Calculated properties

SiO2 (space group P6222) by BKS (force field) (remark: doubtful) => relative energy vs. the C2/c polymorph 25.93 meV atom⁻¹